First-principles data

According to B3LYP-D4/C-PCM, TS1 (aqueous Si–O cleavage by OH⁻, Si(OH)₂F-OSiH₃ cluster model of SiO₂) (no further explicit waters, etchant at 1 mol/L, associative path; at this point: Si-O forms and H transfer) has a Si-O distance (bond to the leaving group) of 1.630 Å, a magnitude of the imaginary frequency of 165 cm-1, a Si-O distance (forming bond) of 2.482 Å and an angle between the forming bond and the bond to the leaving group of 90 degrees. At the B3LYP-D4/C-PCM level, aqueous Si(OH)3-OGa(OH)2(H2O) (before any attack on the bond shown by the dash) shows a Si-O distance (bond to the leaving group) of 1.601 Å. According to ωB97X-D3(BJ), the gas-phase reaction SiCl(CH3)3 + HOSiH2OSiH2OH → Si(CH3)3(OSiH2OSiH2OH) + HCl (second reactant: a molecular model of a pair of neighbouring silanols; surface modeled: silica) has a Si-O distance (new bond in the first product) of 1.66 Å, a Si-O Mayer bond order (new bond in the first product) of 1.02, a H-O distance (new bond in the first product) of 0.96 Å, a H-O Mayer bond order (new bond in the first product) of 0.93, a Hirshfeld charge on the Si at the reaction site in the first product of 0.45 e and a H-Cl distance (new bond in the second product) of 1.28 Å. According to B3LYP-D4/C-PCM, the fifth transition state in the aqueous cleavage of the Si-O bond of Si(NH2)3-OSiH3 (a cluster model of silicon oxynitride) by acid hydrolysis with H3O⁺ (3 further explicit waters, etchant at 1 mol/L, associative path; at this point: Si-O breaks) has a Si-O distance (bond to the leaving group) of 2.532 Å and a magnitude of the imaginary frequency of 66 cm-1.